{"formula": "BeH2", "sg": "No. 136", "xc": "r2SCAN meta-GGA", "magnetic moment [μB/atom]": 0.00}
{"formula": "MgNi3B2", "sg": "No. 66", "xc": "r2SCAN meta-GGA", "magnetic moment [μB/atom]": 0.00}
{"formula": "Li5RhIr4", "sg": "No. 187", "xc": "r²SCAN+rVV10", "remark": "the magnetic order is undecided", "magnetic moment [μB/atom]": 0.03}
{"formula": "BaNd2PdO5", "sg": "No. 127", "xc": "r2SCAN meta-GGA", "remark": "4f moments left out", "magnetic moment [μB/atom]": 0.00}
{"formula": "Li2Mg3Be12SiN12", "sg": "No. 162", "xc": "HSE06 hybrid DFT", "magnetic moment [μB/atom]": 0.00}
{"formula": "TiNbMo2N2", "sg": "No. 99", "xc": "r2SCAN meta-GGA", "magnetic moment [μB/atom]": 0.00}
{"formula": "OsGaP", "sg": "No. 41", "xc": "r2SCAN meta-GGA", "magnetic moment [μB/atom]": 0.00}
{"formula": "TaNiGa", "sg": "No. 216", "xc": "r2SCAN meta-GGA", "magnetic moment [μB/atom]": 0.00}
{"formula": "ordered In0.5Ga0.5O", "sg": "No. 46", "xc": "HSEsol", "magnetic moment [μB/atom]": 0.00}
{"formula": "NaCoPdO4", "sg": "No. 74", "xc": "r2SCAN meta-GGA", "magnetic moment [μB/atom]": 0.00}
{"formula": "TiBe2Si2", "sg": "No. 139", "xc": "DFT (PBEsol)", "magnetic moment [μB/atom]": 0.00}
{"formula": "LaZn10Al", "sg": "No. 141", "xc": "r2SCAN meta-GGA", "magnetic moment [μB/atom]": 0.00}